Simulation summary

In₂Sb₂Te₃Se₃, isolated sheet by LDA (remark: doubtful) => ionization potential 5.4 eV
Al₂Ru [I4/mmm], neutral Vac_Al, 27-atom host supercell, Al-rich regime by PBE (remark: doubtful: it includes the strain energy of another functional's geometry) => ΔEf 2.5 eV